Simulation summary

DFT-LDA run on Cd1 Na2 S2 Se2 Si1 (Fmm2) finished: computed E_g^dir = 1.606 eV
HSE06+D3 run on SiSe2 (Ibam) finished: computed E_g^dir = 3.235 eV
hybrid DFT (HSE06) run on Al1 Ga2 In1 P4 (P-42m), in the InGa₂AlAs₄ lattice finished: computed E_g^dir = 1.706 eV
hybrid DFT (HSE06) run on Rb1 Sb1 Zn1 (P6₃/mmc) finished: computed E_g^dir = 1.209 eV, harmonic mean of the directional hole effective masses = 0.142 m0